Computed values

| crystal | symmetry | theory | remark | enthalpy of mixing ΔH_mix from the P-3m1 end members Co2CdGe2 and Co2InGe2 [meV per atom] |
|---|---|---|---|---|
| Cd1 Co4 Ge4 In1 | C2/m | DFT-HSE06 | doubtful: the cell and its end members may not have kept one structure | -1.924 |